First-principles data

triclinic Na2P2O3S3 (#1) (gap: G0W0) was studied in the Bethe-Salpeter equation (on r2SCAN's bands, from G0W0's gap), where its computed photon energy of the first bright exciton (counted from G0W0's gap) equals 5.40 eV.